Simulation summary

crystal  space group  case  functional  remark  result
SiH3N(CH3)2* → N(CH3)2* + SiH3* step on a mixed Ni/Si-terminated NiSi(111) slab carrying 6.9 co-adsorbed Cl per nm²  -  A = 1.16 nm²  r²SCAN+rVV10//rev-vdW-DF2  the same calculation in rev-vdW-DF2 missed its lab check on clean surfaces' barriers; the layer rearranges into a higher form than its reference, and a lower one may exist; only an estimate, as no saddle converged  activation barrier from the adsorbed reactant 1.38 eV; energy of the transition state relative to the gas-phase reactant 0.56 eV
RuSi  Pm-3m  (110)[001] shear loading, all other σij = 0  r2SCAN meta-GGA  past the first instability in r2SCAN  volume change (at 35% shear strain) 7.4 %
a-LaAlO3  -  reaction La-O + H2 → La-H + H-O of one molecule with one La-O bond, at a representative 2.68 Å La–O bond, with the attacked La coordinated by 6 O, and the leaving O by 1 Al and 3 La at 92°, 100° and 141° to that bond  rev-vdW-DF2 on r²SCAN+rVV10 geometries  not checked against measurements; a learned potential made the glass; other bonds change too; the search is unsure in glasses with a metal  energy of the molecule beside the bond before it reacts (relative to the free gas and the empty glass) 0.94 eV
cubic diamond (C)  -  C_i-Mg_C pair, charge -1, spin 1/2, about Cs symmetry, nucleus: Mg with 11 C at 1.88 to 2.58 Å, part of the defect, 3.57 Å from the atom with the most spin  PBEsol on HSE06 geometries  the isotropic part lacks core polarization  isotropic ²⁵Mg hyperfine coupling a -0.19 MHz; axial ²⁵Mg hyperfine coupling b (A∥ = a + 2b) 0.12 MHz
phosphorus diffusing through bulk ruthenium  -  -  GGA-PBEsol  the same calculation in r2SCAN missed its lab check  migration barrier of the pair of substitutional P and a vacancy on Ru sites 1.42 eV; migration barrier of the P interstitial or interstitialcy 1.12 eV
NH2/H-terminated Si(100)-(2×1) (one of each per dimer, all NH2 on the same side of the dimer row)  -  band of the rock of NH2 bonded to Si (2 modes per cell) at the reacting site before the step N-H* + Hf(NEtMe)4 → N-Hf(NEtMe)3* + HNEtMe, simulation cell of 1.2 nm²  r²SCAN+rVV10  not checked against measurements  infrared intensity (per cell, field normal to the surface) 0.1 km/mol
self-supported h-BN sheet one atomic layer thick  -  one impact of a neutral 25 eV Ar atom, incident along the normal, on a line that passes 0.08 Å from N at the top and 1.38 Å from B at the top, slab at 0 K  r²SCAN molecular dynamics  one trajectory, not a mean  greatest depth of the Ar (below the host's highest atom, negative above it) -0.71 Å; closest approach of the projectile to any B atom 1.93 Å; closest approach of the projectile to any N atom 1.73 Å; greatest recoil energy of any of the slab's B atoms 1.58 eV; greatest recoil energy of any of the slab's N atoms 10.92 eV
substitutional Nb at the Ti site 3.1 Å below the Si/Ti-terminated TiSi(210) surface  -  unit-cell axes b < c < a  r²SCAN+rVV10 on rescaled rev-vdW-DF2 geometries  the same calculation in rev-vdW-DF2 missed its lab check on pure metals  substitution energy (Nb taken from solid Nb, Ti returned to solid Ti) 0.12 eV; segregation energy (from the like site 5.1 Å deep, negative if this site is favored) -0.09 eV
gaseous GeH2(SiH3)  -  name: dihydrido(silyl)germanium  G0W0@ωB97X-D3(BJ)//ωB97X-D3(BJ)  not checked against measurements  binding energy of occupied level 1 (counted from the highest, with levels of like energy grouped) 8.3 eV; binding energy of occupied level 2 (counted from the highest, with levels of like energy grouped) 10.8 eV; binding energy of occupied level 3 (counted from the highest, with levels of like energy grouped) 11.1 eV; binding energy of occupied level 4 (counted from the highest, with levels of like energy grouped) 12.2 eV; binding energy of occupied level 5 (counted from the highest, with levels of like energy grouped) 12.8 eV; binding energy of occupied level 6 (counted from the highest, with levels of like energy grouped) 13.0 eV
clean Mo(110)  -  band of the up-and-down vibration of H bonded to three Mo (mixed with the in-plane vibration of H bonded to three Mo; one mode per cell) at the reacting site before the step C5H5* + H* → CpH (earlier: CpH dissociates at a bond to H), simulation cell of 1.1 nm²  r²SCAN+rVV10  -  share of the named motion in the band 67 %
amorphous In-Ga-O with In:Ga = 3:1  -  O atom (bonded to 3 In and 1 Ga; 3.35 Å from the defect) at an O vacancy with one H 3.7 Å away (charge -1; as H on metal; the missing O was bonded to 2 In and 1 Ga; the metals nearest to the vacant site are In at 2.0 Å, In at 2.0 Å, In at 3.4 Å, In at 3.4 Å and In at 3.5 Å)  r2SCAN meta-GGA  such values missed their lab check; a learned potential made the glass; metals trap two of the electrons, and in HSE06 such forms are almost never as stable as charge +1  quadrupole coupling C_Q of ¹⁷O 1.82 MHz; field-gradient asymmetry η 0.73
amorphous In-Ga-Zn-O (In:Ga:Zn = 1:4:1)  -  mean spectrum of 8 random O atoms, defect-free, melt-quenched sample 2, broadened by 1 eV, energy scale aligned to the experimental peak of ZnO  r²SCAN with a full core hole  such values missed their lab check; a learned potential made the glass  onset of the O K-edge absorption (where the cross-section reaches 0.25 Mb) 532.60 eV; centroid of the O K-edge absorption (over 528 to 548 eV) 538.88 eV; peak energy of the O K-edge absorption (the only peak) 535.0 eV
amorphous In-Zn-O with In:Zn = 1:1  -  In atom (bonded to 4 O at 2.03 to 2.13 Å), defect-free quenched configuration #6  r2SCAN meta-GGA  such values missed their lab check, which had only other elements; a learned potential made the glass  quadrupole coupling C_Q of ¹¹⁵In -319 MHz; field-gradient asymmetry η 0.56
amorphous Al2O3 with 7.2 OH per nm²  -  O atom (bonded to H and P; accepting an H bond from O, donating an H bond to O) of intact adsorbed BuPO3H2, coverage 0.45 per nm²  HSE06 ΔSCF on r²SCAN+rVV10 geometries  not checked against measurements; one small patch, and a learned potential made the glass; the surface is metastable, as it has a lower form  core-level O 1s binding-energy shift (relative to O bonded to H and P in gaseous BuPO3H2) -1.04 eV
ordered Hf0.5Zr0.5O2  Pc  O_i, net magnetization 1 μB (q = +1), 0 μB (q = 0)  DD-r²SCAN  one charge is never the lowest (negative U); such values missed their lab check  vertical emission energy if radiative (electron capture at charge +1) 3.83 eV; vertical photoionization energy (electron release from charge 0) 6.31 eV
amorphous In-Ga-O with In:Ga = 1:2  -  Ga atom (bonded to 4 O; 2.51 Å from the defect) at interstitial H (charge +1; as a hydroxyl; nearest metals Ga at 2.4 Å, Ga at 2.5 Å, In at 2.5 Å, Ga at 2.6 Å and In at 2.8 Å)  r2SCAN meta-GGA  not checked against measurements; a learned potential made the glass; without the cell's charged background, about 0.2 eV higher per unit of positive charge; with the core hole its sign may differ  initial-state Ga 1s binding-energy shift (relative to its element's mean in the defect-free film) -0.05 eV; initial-state Ga 1s binding-energy shift (relative to the same atom without the defect) 0.15 eV